Simulation summary

Q: What does LAK give for ordered CoSi0.5Ge1.5 (space group Pn-3m, cubic) (remark: doubtful: it includes the strain energy of another functional's geometry)?
A: The energy relative to the composition-weighted average of CoSi2 and CoGe2 in their Fm-3m forms is 40.69 meV/atom.